Simulation summary

compound & space group & theory & result \\
\hline
AuAlCr$_4$S$_8$ & F$\bar{4}$3m & r2SCAN & nearest neighbours (Al–S) 2.29 Å; nearest neighbours (Cr–S) 2.36 Å; nearest neighbours (Au–S) 2.42 Å \\
Ba2SiTe2Se2 & P21/m & r2SCAN+rVV10 & nearest neighbours (Si–Se) 2.27 Å; nearest neighbours (Si–Te) 2.51 Å; nearest neighbours (Ba–Se) 3.30 Å \\
C$_{10}$H$_9$N$_3$O$_2$S$_2$ & P$\bar{1}$ & r2SCAN+rVV10 & nearest neighbours (H–O) 1.00 Å; nearest neighbours (H–N) 1.04 Å; nearest neighbours (C–H) 1.08 Å; nearest neighbours (C–N) 1.30 Å; nearest neighbours (C–O) 1.34 Å; nearest neighbours (C–C) 1.38 Å \\
CsPuCl$_5$ & Immm & r2SCAN+U & nearest neighbours (Pu–Cl) 2.55 Å; nearest neighbours (Cs–Cl) 3.77 Å \\
RbUOCl$_4$ & C2/m & r2SCAN+rVV10 & nearest neighbours (U–O) 2.06 Å; nearest neighbours (U–Cl) 2.57 Å; nearest neighbours (Rb–Cl) 3.34 Å \\
Co3OF5 & Pm & r2SCAN+U & nearest neighbours (Co–O) 1.73 Å; nearest neighbours (Co–F) 2.00 Å \\
LiCdScCl$_6$ & P$\bar{3}$1c & r2SCAN & nearest neighbours (Sc–Cl) 2.50 Å; nearest neighbours (Cd–Cl) 2.63 Å; nearest neighbours (Li–Cl) 2.66 Å \\
TiNbMn$_2$ & P4/mmm & r2SCAN & nearest neighbours (Nb–Mn) 2.61 Å; nearest neighbours (Ti–Mn) 2.61 Å \\
NaAg2TcCl8 & P2/m & r2SCAN+rVV10 & nearest neighbours (Tc–Cl) 2.35 Å; nearest neighbours (Ag–Cl) 2.50 Å; nearest neighbours (Na–Cl) 2.73 Å \\
CoPt2Zn & P4/mmm & r2SCAN & nearest neighbours (Co–Pt) 2.65 Å; nearest neighbours (Pt–Zn) 2.67 Å \\
Na$_3$LiCuTeO$_6$ & C2 & r2SCAN+U & nearest neighbours (Te–O) 1.91 Å; nearest neighbours (Cu–O) 2.03 Å; nearest neighbours (Li–O) 2.09 Å; nearest neighbours (Na–O) 2.27 Å \\
Y12ScC7 & R-3 & r2SCAN & nearest neighbours (Y–C) 2.40 Å; nearest neighbours (Sc–C) 2.56 Å \\
TiTaSi2As2 & P4mm & r2SCAN & nearest neighbours (Si–Si) 2.46 Å; nearest neighbours (Ti–As) 2.65 Å; nearest neighbours (Ta–Si) 2.68 Å; nearest neighbours (Ta–As) 2.69 Å \\
BaCu$_2$H$_4$ & Cc & r2SCAN & nearest neighbours (Cu–H) 1.66 Å; nearest neighbours (Ba–H) 2.58 Å \\
Zn$_2$SnS$_4$ & I$\bar{4}$2m & r2SCAN & nearest neighbours (Zn–S) 2.34 Å; nearest neighbours (Sn–S) 2.41 Å \\
Rh2SiAs & Pmn21 & r2SCAN & nearest neighbours (Rh–Si) 2.39 Å; nearest neighbours (Rh–As) 2.44 Å \\